RhPdNiAl (F-43m), (110) surface, 6.3 Å film | HSE06 hybrid DFT | total magnetic moment per atom 0.35 Bohr magnetons per atom
Al1 Co1 Ir1 Pt1 (1 1 0) (P4mm), 7.8 Å thick film | DFT (PBEsol) | total magnetic moment per atom 0.54 Bohr magnetons per atom